Simulation summary

Task: estimate the PBEsol result for the (100) surface of YRh2Zn2 (P4/mbm) (10.8 Å film).
Answer: DOS near E<sub>F</sub> (about ±0.2 eV) 0.484 states/eV per atom

Q: What does HSE06 give for a (110)-oriented surface of Sc<sub>2</sub>HfIn<sub>3</sub> (P4/mmm) (8.9-Å-thick slab)?
A: The DOS near E<sub>F</sub> (about ±0.2 eV) is 0.611 states/eV per atom.

Task: estimate the HSE06 result for a (11-20)-oriented surface of CoNi<sub>3</sub> (R-3m) (3.7-Å-thick slab).
Answer: DOS near E<sub>F</sub> (about ±0.2 eV) 0.197 states/eV per atom, spin polarization ratio near the Fermi energy 8.65 % and maximum local spin moment 2.233 Bohr magnetons

Q: What does HSE03 give for a (001)-oriented surface of ZrMoSi (Pnma) (8.2-Å-thick slab)?
A: The DOS near E<sub>F</sub> (about ±0.2 eV) is 0.586 states/eV per atom.

Task: estimate the r²SCAN+SOC result for a (001)-oriented surface of HfVGe (P4/nmm) (21.6-Å-thick slab).
Answer: DOS near E<sub>F</sub> (about ±0.2 eV) 0.678 states/eV per atom

Q: What does PBEsol give for a (101)-oriented surface of Y<sub>3</sub>Ni<sub>2</sub>Zn (P4/mmm) (12.9-Å-thick slab)?
A: The DOS near E<sub>F</sub> (about ±0.2 eV) is 0.739 states/eV per atom.

Q: What does BEEF-vdW give for a (001)-oriented surface of Ta<sub>3</sub>WMo (C2/m) (11.1-Å-thick slab)?
A: The DOS near E<sub>F</sub> (about ±0.2 eV) is 0.896 states/eV per atom.

Task: estimate the HSE06 result for Au5Ag4Ge (P4/mmm).
Answer: DOS near E<sub>F</sub> (about ±0.2 eV) 0.236 states/eV per atom

Task: estimate the HSE06 result for a (110) film of Ta<sub>5</sub>Mo<sub>4</sub>Co (~9 Å thick, outermost Co replaced by Pt).
Answer: DOS near E<sub>F</sub> (about ±0.2 eV) 0.529 states/eV per atom

Q: What does mTASK give for a (10-10)-oriented surface of Mg<sub>5</sub>Y (R32) (4.8-Å-thick slab)?
A: The DOS near E<sub>F</sub> (about ±0.2 eV) is 0.623 states/eV per atom.

Task: estimate the HSE06 result for a (110)-oriented surface of RuNi<sub>4</sub>Al<sub>5</sub> (P4/mmm) (8.3-Å-thick slab).
Answer: DOS near E<sub>F</sub> (about ±0.2 eV) 0.424 states/eV per atom

Q: What does HSE06 give for CoTi<sub>2</sub>S<sub>4</sub> (C2/m)?
A: The DOS near E<sub>F</sub> (about ±0.2 eV) is 0.433 states/eV per atom.